Task: estimate the r²SCAN result for BaCuMg₃ in Pm3̄m.
Answer: volume-normalized absorption cross section of a small nanosphere in water (400–700 nm) 17 μm²/μm³ and volume-normalized absorption cross section of a small nanosphere in water (700–1350 nm) 5.4 μm²/μm³

Q: What does r²SCAN give for CaMg₇ in P6̄m2?
A: The volume-normalized absorption cross section of a small nanosphere in water (400–700 nm) is 11 μm²/μm³ and the volume-normalized absorption cross section of a small nanosphere in water (700–1350 nm) is 1.3 μm²/μm³.

Task: estimate the r²SCAN result for Sc2Ga2Te in R-3m.
Answer: volume-normalized absorption cross section of a small nanosphere in water (400–700 nm) 14 μm²/μm³ and volume-normalized absorption cross section of a small nanosphere in water (700–1350 nm) 5.0 μm²/μm³

Task: estimate the r²SCAN result for Co₃FeGa₂ in P4/mmm.
Answer: volume-normalized absorption cross section of a small nanosphere in water (400–700 nm) 13 μm²/μm³ and volume-normalized absorption cross section of a small nanosphere in water (700–1350 nm) 5.5 μm²/μm³

Q: What does r²SCAN give for AuGaMgPd in F4̄3m?
A: The volume-normalized absorption cross section of a small nanosphere in water (400–700 nm) is 26 μm²/μm³ and the volume-normalized absorption cross section of a small nanosphere in water (700–1350 nm) is 1.4 μm²/μm³.

Task: estimate the r²SCAN result for Ca₈Pd₂Sn in C2/m.
Answer: volume-normalized absorption cross section of a small nanosphere in water (400–700 nm) 35 μm²/μm³ and volume-normalized absorption cross section of a small nanosphere in water (700–1350 nm) 6.7 μm²/μm³

Task: estimate the r²SCAN result for Ag₂Ca₂Si in C2/c.
Answer: volume-normalized absorption cross section of a small nanosphere in water (400–700 nm) 23 μm²/μm³ and volume-normalized absorption cross section of a small nanosphere in water (700–1350 nm) 4.3 μm²/μm³

Task: estimate the r²SCAN result for Ag₅Ga₂Sr in Immm.
Answer: volume-normalized absorption cross section of a small nanosphere in water (400–700 nm) 31 μm²/μm³ and volume-normalized absorption cross section of a small nanosphere in water (700–1350 nm) 3.6 μm²/μm³

Task: estimate the r²SCAN result for InLaPdZn₂ in Imm2.
Answer: volume-normalized absorption cross section of a small nanosphere in water (400–700 nm) 22 μm²/μm³ and volume-normalized absorption cross section of a small nanosphere in water (700–1350 nm) 5.4 μm²/μm³

Task: estimate the r²SCAN result for Au₂CuGe in P4/mmm.
Answer: volume-normalized absorption cross section of a small nanosphere in water (400–700 nm) 14 μm²/μm³ and volume-normalized absorption cross section of a small nanosphere in water (700–1350 nm) 3.6 μm²/μm³

Q: What does r²SCAN give for Nb₂PdRh in P4/mmm?
A: The volume-normalized absorption cross section of a small nanosphere in water (400–700 nm) is 12 μm²/μm³ and the volume-normalized absorption cross section of a small nanosphere in water (700–1350 nm) is 3.7 μm²/μm³.

Task: estimate the r²SCAN result for O₉RhSr₃Ti₂ in P3̄m1.
Answer: volume-normalized absorption cross section of a small nanosphere in water (400–700 nm) 4.7 μm²/μm³ and volume-normalized absorption cross section of a small nanosphere in water (700–1350 nm) 0.89 μm²/μm³

Q: What does r²SCAN give for Au₄CaGe₂ in C2/m?
A: The volume-normalized absorption cross section of a small nanosphere in water (400–700 nm) is 16 μm²/μm³ and the volume-normalized absorption cross section of a small nanosphere in water (700–1350 nm) is 3.8 μm²/μm³.

Task: estimate the r²SCAN+rVV10 result for In₂Te₆Y₃ in C2/m.
Answer: volume-normalized absorption cross section of a small nanosphere in water (400–700 nm) 5.7 μm²/μm³ and volume-normalized absorption cross section of a small nanosphere in water (700–1350 nm) 2.4 μm²/μm³

Task: estimate the r²SCAN result for Ag₁₀GaIn₆ in P3̄1m.
Answer: volume-normalized absorption cross section of a small nanosphere in water (400–700 nm) 11 μm²/μm³ and volume-normalized absorption cross section of a small nanosphere in water (700–1350 nm) 2.4 μm²/μm³

Q: What does r²SCAN give for La2NiIr3Sb4 in P-4m2?
A: The volume-normalized absorption cross section of a small nanosphere in water (400–700 nm) is 17 μm²/μm³ and the volume-normalized absorption cross section of a small nanosphere in water (700–1350 nm) is 8.5 μm²/μm³.